Computed values

Mn2MoIn [Fm-3m] by GGA-PBEsol => shear modulus G 73 GPa, Young's modulus of elasticity 188 GPa
Li6Ta4Mn5H30 [I-4] by r²SCAN => shear modulus G 71 GPa, Young's modulus of elasticity 172 GPa
Nb2FeB2 [P4/mbm] by r²SCAN => shear modulus G 169 GPa, Young's modulus of elasticity 414 GPa
MoMnC [P21/c] by r²SCAN => shear modulus G 115 GPa, Young's modulus of elasticity 291 GPa
BiZr2O2 [I4/mmm] by r²SCAN => shear modulus G 72 GPa, Young's modulus of elasticity 185 GPa
Mn4Ir3Al4 [P4/mmm] by r²SCAN => shear modulus G 78 GPa, Young's modulus of elasticity 200 GPa
Fe4Si5O5(PO4)(P2O7)5 [P1] by r²SCAN+U => shear modulus G 38 GPa, Young's modulus of elasticity 92 GPa
Re9Ge [Amm2] by r²SCAN => shear modulus G 124 GPa, Young's modulus of elasticity 335 GPa